Calculated properties

GaAs, Ti_i center, charge +2, spin 1, about C3v symmetry, nucleus: Ga with 4 As at 2.38 to 2.56 Å and 1 Ti at 2.66 Å, 2.66 Å from the atom with the most spin, mean of 3 alike by HSE06 (remark: the isotropic part lacks core polarization) => Fermi contact term for ⁶⁹Ga -38.4 MHz, ⁶⁹Ga anisotropic hyperfine parameter b (A∥ = a + 2b) 3.29 MHz
GaN, Ca_Ga center, charge +1, spin 1, about Cs symmetry, nucleus: Ga with 4 N at 1.94 to 1.95 Å, 4.68 Å from the atom with the most spin, mean of 2 alike by DD-PBE0 on HSE06 geometries (remark: the isotropic part lacks core polarization) => Fermi contact term for ⁶⁹Ga -7.28 MHz, ⁶⁹Ga anisotropic hyperfine parameter b (A∥ = a + 2b) 1.62 MHz
β-Ga2O3 in C2/m, Be on Ga's site next to Cl on O's site, charge +1, spin 1/2, on the Ga site with 4 O at a mean 1.84 Å and the O site with 3 Ga at a mean 1.91 Å, about C1 symmetry, nucleus: Ga with 4 O at 1.82 to 1.88 Å, 3.27 Å from the atom with the most spin by HSE06 (remark: the isotropic part lacks core polarization) => Fermi contact term for ⁶⁹Ga -35.1 MHz, ⁶⁹Ga anisotropic hyperfine parameter b (A∥ = a + 2b) 0.54 MHz
GaP, S_P–N_P center, charge 0, spin 1/2, about Cs symmetry, nucleus: Ga with 4 P at 2.36 to 2.37 Å, 7.33 Å from the atom with the most spin by PBEsol on HSE06 geometries (remark: this charge is never the stable one; rough, as it's sensitive to the k-mesh; the isotropic part lacks core polarization) => Fermi contact term for ⁶⁹Ga 103 MHz, ⁶⁹Ga anisotropic hyperfine parameter b (A∥ = a + 2b) 2.11 MHz